SrPt3O6 in C2/m; r²SCAN; bulk modulus: 93 GPa
Hf2In2C in R-3m; r²SCAN; bulk modulus: 111 GPa
Li2Cr2O7 in P21/c; r²SCAN+rVV10; bulk modulus: 47 GPa
Mg8Mo16O31F in Cm; r²SCAN+U; bulk modulus: 155 GPa